Simulation summary

* sixfold-coordinated site on GaF3(01-12), reaction Ga(NMe2)3* → Ga vacancy + Ga(NMe2)3(g) at a top Ga atom (originally bonded to 6 F), 2.01 nm² cell: r2SCAN+rVV10 (remark: not checked against measurements; a state may be metastable) energy required for desorption of the etch product 5.35 eV